Computed values

hybrid DFT (HSE06) run on spinel Zn₂SnO₄ (Fd-3m) finished: computed energy gap = 2.3 eV
hybrid DFT (HSE06) run on rhombohedral Sb₂TeI (R-3m) finished: computed energy gap = 0.5 eV
hybrid DFT (HSE06) run on orthorhombic CuMgInTe₃ (C222₁) finished: computed energy gap = 1.5 eV
DFT (r2SCAN) run on ZnAlAsSe (Pmm2) finished: computed energy gap = 1.6 eV